DFT results

We ran r2SCAN on the 12 O atoms (those within 4 Å of the defect) at an O vacancy (charge +2; the missing O was bonded to 1 In, 1 Ga and 2 Zn; nearest metals Ga at 2.2 Å, In at 2.4 Å, Zn at 2.7 Å, Zn at 2.9 Å and Ga at 3.3 Å) in a-InGaZnO4 obtained at a quenching rate of 270 K ps⁻¹ (remark: not checked against measurements; a learned potential made the glass; without the cell's charged background, about 0.2 eV higher per unit of positive charge) and found that its mean O 1s ΔBE (initial state, same atoms, defective minus defect-free) is 0.29 eV.

When one H2 molecule in amorphous SiO2 of low density is calculated with r2SCAN+rVV10 (remark: not checked against measurements; the glass is a bond-switching model; in some cells the top is approximate, as no saddle converged, or one of the path's saddles is unconfirmed, so the barrier may be too low), the median percolation barrier for permeation through 5 glass cells, each measured from the free gas is -0.05 eV, the zero-point-corrected permeation barrier (maximum along the most favorable pathway through the glass, referenced to the isolated gas-phase species, median of 5 simulation cells) is 0.00 eV, the overall diffusion barrier along the optimal minimum-energy path (MEP) through the glass, referenced to the lowest-energy site (5-cell median) is 0.07 eV and the E_diff incl. ZPE (top of easiest path through the glass vs. lowest site, median of 5 cells) is 0.07 eV.